First-principles data

crystal	functional	remark	formation energy at q = 0 under molybdenum-rich conditions with O₂ gas as the oxygen source [eV]	formation energy at q = 0 under sulfur-rich conditions with O₂ gas as the oxygen source [eV]
freestanding 2H-phase MoS₂ monolayer with one S atom replaced by O under 2% in-plane biaxial compression	rev-vdW-DF2	a lower bound, as the guest's own compounds aren't counted; not checked against measurements	-2.93	-1.61